Calculated properties

compound  space group  system  method  remark  result
C49 hafnium disilicide  Cmcm, no. 63  dilute Si-site B  r2SCAN  -  heat of solution at saturation 0.80 eV; change of volume -8.2 Å³ per solute atom
BrO4Y3  Cmcm, no. 63  Y-site Zr, 4c site (0, 0.38, 0.25)  r²SCAN with HSE06 band edges  further charges may be stable  unpaired electrons (charge +1) 0.00; unpaired electrons (charge 0) 1